First-principles data

Na<sub>2</sub>UO<sub>2</sub>(BO<sub>3</sub>) [Cmcm, no. 63], (100)-oriented surface, top layer Na (out of NaO), then O (out of NaO) and UO<sub>3</sub>B | r2SCAN+U | shift of the outer Na atoms toward the vacuum, relative to the slab midplane -0.67 Å
Ir4Si5 [P21/m], Ir and Si on each other's sites, charge: 0 | r²SCAN | E<sub>f</sub> (close antisite pair) 1.74 eV
Tl<sub>3</sub>SbS<sub>3</sub> [R3m, no. 160], Cl substitutional on S, in the growth environment that most promotes this defect | r2SCAN+rVV10 with HSE06 band edges | formation energy for E<sub>F</sub> in the middle of the band gap 0.62 eV
Ta<sub>5</sub>MnRu<sub>4</sub> [P4/mmm, no. 123] | r²SCAN | magnetic moment per atom 0.00 μB per atom
Ba<sub>2</sub>LaNbO<sub>6</sub> [C2/m, no. 12], N substitutional on O, 8j site at (0.04, 0.27, 0.32) | r2SCAN with HSE06 band edges (remark: further charges may be stable) | no. of unpaired electrons for defect charge +3 0.00 | no. of unpaired electrons for defect charge +2 1 | no. of unpaired electrons for defect charge +1 0.00 | no. of unpaired electrons for defect charge -1 0.00
Ca<sub>3</sub>Ni<sub>2</sub>O<sub>7</sub> [Cmc2<sub>1</sub>, no. 36], (110)-oriented surface, top layer O (out of CaO), then Ca (out of CaO) and O | r²SCAN | surface energy γ 1.29 J/m^2
Tl3Cu3Ta2S8 [C2], Ta vacancy | HSE06 | E(5−/3−) - E<sub>VBM</sub> 2.24 eV | E<sub>CBM</sub> - E(5−/3−) 0.38 eV
BST 50/50 (BaSrTi<sub>2</sub>O<sub>6</sub>) [I4mm, no. 107], vacancy on the O sublattice, Wyckoff position 4b at (0, 0.5, 0.01) | r2SCAN with HSE06 band edges (remark: further charges may be stable; By its imaginary polar vibration the perfect crystal would distort at 0 K, and these numbers are for the undistorted form) | E(1+/2+) - E<sub>VBM</sub> 3.33 eV | E<sub>CBM</sub> - E(1+/2+) 0.00 eV | E(0/1+) - E<sub>VBM</sub> 3.34 eV | E<sub>CBM</sub> - E(0/1+) 0.00 eV